First-principles data

According to transition-state theory on optB88-vdW//r2SCAN+rVV10, trimethylgallium adsorbed on a full inhibitor layer of (dimethylamino)trimethylsilane (bound by SiMe3(NMe2) + H* → SiC3H9* + C2H7N; 2.5 per nm²) on amorphous HfO2 surface with an OH density of 6.7 nm⁻² (lateral cell area: 1.19 nm²) (remark: not checked against measurements; one patch of a glass that a learned potential made; with estimated vibrations) has a common logarithm of k_des in s⁻¹ for the molecularly adsorbed species leaving intact at 150 °C of 12.5.
At the transition-state theory on optB88-vdW//r2SCAN+rVV10 level, MoO2Cl2 adsorbed on a full inhibitor layer of aniline (bound by aniline → C6H6N* + ½ H2; 3.5 per nm²), less one molecule per cell, on (110) face of tungsten with a half monolayer of atomic oxygen adsorbed in threefold hollow positions (2×1 periodicity) (lateral cell area: 1.70 nm²) (remark: not checked against measurements; with estimated vibrations) shows an Arrhenius E_des for intact molecular desorption at 400 °C of 2.24 eV, a common logarithm of k_des in s⁻¹ for the molecularly adsorbed species leaving intact at 250 °C of -3.3, a common logarithm of k_des in s⁻¹ for the molecularly adsorbed species leaving intact at 400 °C of 1.5 and a common logarithm of k_des in s⁻¹ for the molecularly adsorbed species leaving intact at 550 °C of 4.5.
At the optB88-vdW//r2SCAN+rVV10 level, WOCl4 adsorbed on a full inhibitor layer of aniline (bound by aniline → C6H6N* + ½ H2; 4.5 per nm²), less one molecule per cell, on clean TiN(100) surface (lateral cell area: 1.78 nm²) (remark: not checked against measurements) shows an energy change on adsorption of the intact molecule (negative if bound) of -3.31 eV.
At the r2SCAN+rVV10 level, the reaction Ru(EtCp)(dmpd) → Ru(dmpd)* + EtCp* (Ru(EtCp)(dmpd) = (2,4-dimethylpentadienyl)(ethylcyclopentadienyl)ruthenium) at a full inhibitor layer of butanethiol (bound by BuSH → C4H9S* + ½ H2; 6.1 per nm²), less one molecule per cell, on bare copper(111) (lateral cell area: 1.48 nm²) (remark: not checked against measurements; a surface atom is drawn up, over an unknown barrier; from a constrained structure, not a true saddle; its electronic state is in doubt) shows a transition-state level, with the zero of energy at the separated reactants of 4.13 eV, an activation barrier relative to the adsorbed state of 4.77 eV and a shift of the transition-state energy by the inhibitor, inhibited less uninhibited surface, each at its best site of 4.11 eV.
According to transition-state theory on optB88-vdW//r2SCAN+rVV10, the reaction [C2H3O2]* + Ru(acac)2(CO)2 → [C2H3O2]Ru(acac)2(CO)* + CO (Ru(acac)2(CO)2 = bis(acetylacetonato)dicarbonylruthenium) at a full inhibitor layer of acetic acid (bound by AcOH → C2H3O2* + ½ H2; 7.6 per nm²), less one molecule per cell, on bare Ru(0001) (1.57 nm² cell, gas at 10 Pa) (remark: not checked against measurements; the separated products may be too high; with estimated vibrations) has an Arrhenius activation energy for desorption of the gaseous product at 250 °C of 0.36 eV and a base-10 logarithm of the product desorption rate constant in s⁻¹ at 250 °C of 12.0.
At the rev-vdW-DF2//r2SCAN+rVV10 level, the reaction Ru(tmm)(CO)3 → Ru(tmm)(CO)2* + CO (Ru(tmm)(CO)3 = tricarbonyl(trimethylenemethane)ruthenium) at a full inhibitor layer of (dimethylamino)dimethyl(3,3,3-trifluoropropyl)silane (bound by SiMe2(C2H4CF3)(NMe2) + H* → SiC5H10F3* + C2H7N; 2.1 per nm²), less one molecule per cell, on amorphous SiO2 surface with an OH density of 4.1 nm⁻² (lateral cell area: 1.45 nm²) (remark: not checked against measurements; one patch of a glass that a learned potential made; the slab has a lower form) shows a transition-state level, with the zero of energy at the separated reactants of 1.28 eV, an activation barrier relative to the adsorbed state of 1.88 eV, a shift of the transition-state energy by the inhibitor, inhibited less uninhibited surface, each at its best site of 0.19 eV, a reaction energy to the adsorbed products, relative to the separated reactants of 1.06 eV and a ΔEr for non-interacting reactants going to non-interacting products of 1.15 eV.